Computed values

Calculations on Fe7Pt6 in R-3m with GGA-PBEsol yield a volume of 13.0 Å³ per atom. Calculations on a (110)-oriented CN3Zr4 surface in P4/mmm (9.2 Å thin film) with DFT-LDA yield a work function of 2.90 eV. Calculations on Hf substituting for Ta in Ta2Nb2Ru in I4/mmm (1 in 10) with r2SCAN+SOC yield a density of states within about 0.4 eV of the Fermi level of 0.642 states/eV per atom. Calculations on the (001) surface of ScHf4N4 in I4/m (6.7 Å film) with BLYP yield a density of states within about 0.2 eV of the Fermi level of 0.445 states/eV per atom. With HSE, we obtain for a (100)-oriented Ag3Ti2 surface in P4/nmm (10.0 Å thin film) a magnetic moment of 0.42 μB per atom. With r²SCAN, we obtain for a Se_P center (next to 3 Ti and 3 V) in C2P2TiV3 in P3m1 (1-in-8 replacement) a density of states within about 0.4 eV of the Fermi level of 0.402 states/eV per atom. Calculations on Au3CaY2 in P4/mmm with GGA-PBEsol yield a lowest optical phonon at the zone centre (negative if imaginary) of 44.44 cm⁻¹. With SOGGA, we obtain for Al substituting for Ga (site 1 of 3) in La2Au3ZnGa4 in P-4m2 (1 in 16) (remark: doubtful: it includes the strain energy of another functional's geometry) a substitution energy of -0.15 eV. Calculations on Al2CaMgPt2 in P-3m1 with MACE-MPA-0 (machine-learned potential) yield a lowest optical phonon at the zone centre (negative if imaginary) of 62.70 cm⁻¹. Calculations on I substituting for Te (site 1 of 2) in Y8GeP3Te4 in R-3m (1 in 8) with DFT-LDA (remark: doubtful: it includes the strain energy of another functional's geometry) yield a substitution energy of 0.46 eV. Calculations on a Co_Cu center in AsCu3S4 in P-43m (1-in-12 replacement) with DFT-LDA (remark: doubtful) yield a net spin moment of the cell of 1.315 μB. With MS-B86bl, we obtain for a (110)-oriented MnNiSn surface in F-43m (10.2 Å thin film) a magnetic moment of 1.35 μB per atom.